Computed values

amorphous SiO2 with 4.1 OH per nm², band of the symmetric C-H stretch of CH2 bonded to C and Si (one mode per cell) at the reacting site after the step O-H* + Si(nPr)(OMe)3 → O-Si(nPr)(OMe)2* + MeOH, 1.5 nm² cell
functional: rev-vdW-DF2
remark: one small patch, and a learned potential made the glass; the product may have lower forms
average length of the stretching bonds: 1.107 angstrom

Si(100)-(2×1)-H phase with all dimers doubly occupied as H–Si–Si–H, band of the C-C stretch of CH bonded to two C and Ru (mixed with the skeletal bend at Ru bonded to five C and three Si; the lower in wavenumber of 2 such; one mode per cell) at the reacting site after the step Si-H* + RuCp2 → Si-Ru(C5H5)* + CpH, lateral cell size 1.2 nm²
functional: rev-vdW-DF2
remark: the product may have lower forms
average length of the stretching bonds: 1.436 angstrom